transition-state theory on ωB97M-V//r²SCAN+rVV10 predicts that H2 adsorbed on methylated amorphous SiO2 (a model of SiOCH), with 2.8 Si-CH3 and 1.4 OH per nm², carrying the product of O-H* + RuCpEt(CO)2 → O-RuEt(CO)2* + CpH (cell footprint 1.45 nm², gas pressure set to 10 Pa) (remark: not checked against measurements; one patch of a glass that a learned potential made; the adsorbed molecule has a nearly broken bond; the slab may have a lower form) has a log10 of the equilibrium fractional coverage by the intact molecule at 250 °C, ignoring reactions of -7.8.
transition-state theory on HSE06-D3(BJ)//r²SCAN+rVV10 predicts that bis(ethylcyclopentadienyl)ruthenium adsorbed on a full inhibitor layer of (dimethylamino)trimethylsilane (bound by SiMe3(NMe2) → SiC4H12N* + CH3*; 0.9 per nm²) on bare a-Al2O3 (cell footprint 1.11 nm², gas pressure set to 10 Pa) (remark: not checked against measurements; one patch of a glass that a learned potential made; with estimated vibrations) has a log10 of the equilibrium fractional coverage by the intact molecule at 250 °C, ignoring reactions of -1.8.